Simulation summary

LaYPd4Si4 (space group P4/mmm) by r2SCAN → resistivity times mean free path along worst axis 15.2 ×10⁻¹⁶ Ω m²
Al2RePa (space group P2_1/m, #11) by r2SCAN → resistivity times mean free path along worst axis 32.8 ×10⁻¹⁶ Ω m²
Pt3Ba (space group R-3m, #166) by r2SCAN → resistivity times mean free path along worst axis 160 ×10⁻¹⁶ Ω m²
Ga2Ru3La (space group P6/mmm, #191) by r2SCAN → resistivity times mean free path along worst axis 12.8 ×10⁻¹⁶ Ω m², spin polarisation of current 16 %